DFT results

crystal; theory; remark; adatom adsorption energy, E_ads = E(slab+atom) − E(slab) − E(atom) [eV]
a single Mo adatom on Cu(100) with Ni in a quarter of its top layer; PBEsol; "the same calculation in r2SCAN+rVV10 missed its lab check on metal adatoms; functionals disagree on its spin; the added element's arrangement is assumed"; -3.674
a single Cu adatom on Ru(0001) under 3% of biaxial compression; RPBE; the same calculation in r2SCAN+rVV10 missed its lab check on metal adatoms; -2.738